Computed values

* reactant complex of the gas-phase ligand exchange Pt(acac)2 + BH3 → PtH(acac) + BH2OC(CH3)(CHC(CH3)(O)), singlet; acac: acetylacetonate: ωB97M-V//ωB97X-D3(BJ) (remark: not checked against measurements) enthalpy relative to the separated reactants at 298 K -62.3 kJ mol⁻¹
* an intermediate of the gas-phase ligand exchange Al(CH3CH(CH3)O)(CH3)2 + AlH3 → AlH(CH3CH(CH3)O)(CH3) + AlH2(CH3), singlet, with both the old and the new bonds: ωB97M-V//ωB97X-D3(BJ) (remark: not checked against measurements) enthalpy relative to the separated reactants at 298 K -102.2 kJ mol⁻¹
* an intermediate of the gas-phase ligand exchange Rh(C2H4)2Cp + AlCl3 → Rh(C2H4)2Cl + AlCpCl2, singlet, with both the old and the new bonds: r²SCAN-D4//ωB97X-D3(BJ) (remark: not checked against measurements) enthalpy relative to the separated reactants at 298 K -21.3 kJ mol⁻¹
* entrance-channel complex of the gas-phase SiH2I2 + Al(C2H5)3 → SiHI2CH2CH3 + AlH(C2H5)2 exchange reaction, singlet: PBE0-D3(BJ)//ωB97X-D3(BJ) (remark: not checked against measurements) enthalpy relative to the separated reactants at 298 K -32.4 kJ mol⁻¹
* an intermediate of the gas-phase oxidative addition Ir(CH2CHCH2)(CO)2 + H2 → IrH2(CH2CHCH2)(CO)2, singlet, with both the old and the new bonds: ωB97M-V//ωB97X-D3(BJ) (remark: not checked against measurements) enthalpy relative to the separated reactants at 298 K 19.4 kJ mol⁻¹
* pre-reactive complex in the gas-phase reaction of MoO2Br2 with Si(OH)(CH3)(OSiH3)2 to give MoO(OSi(CH3)(OSiH3)2)(OH)Br2, singlet; second reactant: a molecular model of a silanol beside a methyl; surface modeled: a low-k organosilicate: PBE0-D3(BJ)//ωB97X-D3(BJ) (remark: not checked against measurements) enthalpy relative to the separated reactants at 298 K -42.7 kJ mol⁻¹
* the reactant complex of the gas-phase ligand exchange MoO2I2 + Al(CH3)3 → MoO2(CH3)I + Al(CH3)2I, singlet: ωB97M-V//ωB97X-D3(BJ) (remark: not checked against measurements) enthalpy relative to the separated reactants at 298 K -44.1 kJ mol⁻¹
* reactant complex of the gas-phase abstraction Cu(iPr-amd) + H → Cu(CH3CH(CH2)NC(CH3)NCH(CH3)CH3) + H2, doublet; iPr-amd: N,N'-diisopropylacetamidinate: r²SCAN-D4//ωB97X-D3(BJ) (remark: not checked against measurements) enthalpy relative to the separated reactants at 298 K -227.6 kJ mol⁻¹
* reactant complex for gas-phase oxidative addition of NH3 to NiCl2 to give NiH(NH2)Cl2, triplet: r²SCAN-D4//ωB97X-D3(BJ) (remark: not checked against measurements) enthalpy relative to the separated reactants at 298 K -120.8 kJ mol⁻¹
* the reactant complex of the gas-phase reaction MoOCl4 + SiH(OSiH3)3 → MoO(Si(OSiH3)3)Cl3 + HCl, singlet; second reactant: a molecular model of a hydride; surface modeled: silica: ωB97M-V//ωB97X-D3(BJ) (remark: not checked against measurements) enthalpy relative to the separated reactants at 298 K -46.1 kJ mol⁻¹
* ligand-exchange intermediate for ZrCl4(g) + AlI3(g) → ZrCl3I(g) + AlClI2(g), singlet, with both the old and the new bonds: PBE0-D3(BJ)//ωB97X-D3(BJ) (remark: not checked against measurements) enthalpy relative to the separated reactants at 298 K -75.3 kJ mol⁻¹
* the product complex of the gas-phase ligand exchange TiF4 + AlCl3 → TiClF3 + AlCl2F, singlet: ωB97M-V//ωB97X-D3(BJ) (remark: not checked against measurements) enthalpy relative to the separated reactants at 298 K -104.6 kJ mol⁻¹
* reactant complex of the gas-phase abstraction Ir(EtCp)(chd) + OH → Ir(cyclo[CH2CHCHCHCHCH])(EtCp) + H2O, doublet; chd: 1,3-cyclohexadiene: ωB97M-V//ωB97X-D3(BJ) (remark: not checked against measurements) enthalpy relative to the separated reactants at 298 K -117.8 kJ mol⁻¹
* reactant complex of the gas-phase abstraction Hf(N(CH3)2)4 + H → Hf(CH3NCH2)(N(CH3)2)3 + H2, doublet: ωB97M-V//ωB97X-D3(BJ) (remark: not checked against measurements) enthalpy relative to the separated reactants at 298 K -37.9 kJ mol⁻¹
* the reactant complex of the gas-phase protolysis MoO2Cl2 + HN(CH3)2 → MoO2(N(CH3)2)Cl + HCl, singlet: r²SCAN-D4//ωB97X-D3(BJ) (remark: not checked against measurements) enthalpy relative to the separated reactants at 298 K -90.0 kJ mol⁻¹
* complex of W(C2H5)Cl4 with Zn(C2H5)Cl formed when WCl5 and Zn(C2H5)2 exchange ligands in the gas phase, doublet: ωB97M-V//ωB97X-D3(BJ) (ωB97X-V for some structures) (remark: not checked against measurements; strong spin-orbit coupling is left out) enthalpy relative to the separated reactants at 298 K -159.7 kJ mol⁻¹
* oxidative-addition intermediate for Rh(CH2CHCH2)(CO)2(g) + H2(g) → RhH2(CH2CHCH2)(CO)2(g), singlet, with both the old and the new bonds: r²SCAN-D4//ωB97X-D3(BJ) (remark: not checked against measurements) enthalpy relative to the separated reactants at 298 K 39.2 kJ mol⁻¹
* reactant complex of the gas-phase ligand exchange Mo(CH2CHCH2)Cp(CO)2 + Al(CH3)3 → Mo(CH2CHCH2)(CH3)(CO)2 + Al(CH3)2Cp, singlet: PBE0-D3(BJ)//ωB97X-D3(BJ) (remark: not checked against measurements) enthalpy relative to the separated reactants at 298 K -49.6 kJ mol⁻¹
* the reactant complex of the gas-phase reaction Ru(tmm)(CO)2 + SiH(OSiH3)3 → RuH(Si(OSiH3)3)(tmm)(CO)2, singlet; second reactant: a molecular model of a hydride; surface modeled: silica; tmm: trimethylenemethane: PW6B95-D3(BJ)//ωB97X-D3(BJ) (remark: not checked against measurements) enthalpy relative to the separated reactants at 298 K -114.7 kJ mol⁻¹
* the product complex of the gas-phase ligand exchange RuF5 + Si2H6 → RuHF4 + SiH3SiH2F, quartet: PW6B95-D3(BJ)//ωB97X-D3(BJ) (remark: not checked against measurements) enthalpy relative to the separated reactants at 298 K -221.8 kJ mol⁻¹
* intermediate of the gas-phase reaction Hf(MeCp)2(CH3)2 + HOSiH2OSiH2OH → Hf(OSiH2OSiH2OH)(MeCp)(CH3)2 + MeCpH, singlet, whose only reacting bonds are the old H-O and the new Hf-O and the new H-C; path: direct proton transfer from the second OH; second reactant: a molecular model of a pair of neighbouring silanols; surface modeled: silica; MeCpH: 1-methylcyclopentadiene: ωB97M-V//ωB97X-D3(BJ) (remark: not checked against measurements) enthalpy relative to the separated reactants at 298 K -57.0 kJ mol⁻¹
* product complex of the gas-phase ligand exchange Ru(C2H5)Cp(CO)2 + AlI3 → RuCpI(CO)2 + Al(C2H5)I2, singlet: PBE0-D3(BJ)//ωB97X-D3(BJ) (remark: not checked against measurements) enthalpy relative to the separated reactants at 298 K -105.9 kJ mol⁻¹
* product complex of the gas-phase ligand exchange Ti(CH3)2Cp2 + AlH3 → TiH(CH3)Cp2 + AlH2(CH3), singlet: r²SCAN-D4//ωB97X-D3(BJ) (remark: not checked against measurements) enthalpy relative to the separated reactants at 298 K -125.8 kJ mol⁻¹
* reactant complex of the gas-phase oxidative addition Ru(C2H5)Cp(CO) + HCl → RuH(C2H5)CpCl(CO), singlet: ωB97M-V//ωB97X-D3(BJ) (remark: not checked against measurements) enthalpy relative to the separated reactants at 298 K -27.6 kJ mol⁻¹
* product complex in the Ta(SiCl3)Cl4 + SiCl4 silylation channel of the gas-phase TaCl5 + Si2Cl6 reaction, singlet: PBE0-D3(BJ)//ωB97X-D3(BJ) (remark: not checked against measurements) enthalpy relative to the separated reactants at 298 K 13.3 kJ mol⁻¹
* entrance-channel complex of the gas-phase AlH(CH3)2 + AlCl3 → AlH(CH3)Cl + Al(CH3)Cl2 exchange reaction, singlet: r²SCAN-D4//ωB97X-D3(BJ) (remark: not checked against measurements) enthalpy relative to the separated reactants at 298 K -153.3 kJ mol⁻¹
* the reactant complex of the gas-phase silylation Ni(tmeda)Cl2 + Si2H6 → Ni(tmeda)(SiH3)Cl + SiH3Cl, triplet; tmeda: tetramethylethylenediamine: ωB97M-V//ωB97X-D3(BJ) (ωB97X-V for some structures) (remark: not checked against measurements) enthalpy relative to the separated reactants at 298 K -25.4 kJ mol⁻¹
* encounter complex of IrF6 and HN(CH3)2 in the gas-phase protolysis yielding Ir(N(CH3)2)F5 and HF, quartet: PW6B95-D3(BJ)//ωB97X-D3(BJ) (remark: not checked against measurements; strong spin-orbit coupling is left out) enthalpy relative to the separated reactants at 298 K -148.3 kJ mol⁻¹
* the reactant complex of the gas-phase insertion GeH4 + SiH2 → GeH3SiH3, singlet: r²SCAN-D4//ωB97X-D3(BJ) (remark: not checked against measurements) enthalpy relative to the separated reactants at 298 K -60.3 kJ mol⁻¹
* intermediate of the gas-phase ligand exchange RhCp(CO)2 + Al(CH3)3 → Rh(CH3)(CO)2 + Al(CH3)2Cp, singlet, with both the old and the new bonds, off the path: PBE0-D3(BJ)//ωB97X-D3(BJ) (remark: not checked against measurements) enthalpy relative to the separated reactants at 298 K 12.1 kJ mol⁻¹
* ligand-exchange intermediate for MoCl4(g) + AlH3(g) → MoHCl3(g) + AlH2Cl(g), triplet, with both the old and the new bonds: PBE0-D3(BJ)//ωB97X-D3(BJ) (remark: not checked against measurements) enthalpy relative to the separated reactants at 298 K -118.0 kJ mol⁻¹
* product complex in the In(SiH3)F2 + SiH3F silylation channel of the gas-phase InF3 + Si2H6 reaction, singlet: PW6B95-D3(BJ)//ωB97X-D3(BJ) (remark: not checked against measurements) enthalpy relative to the separated reactants at 298 K -193.4 kJ mol⁻¹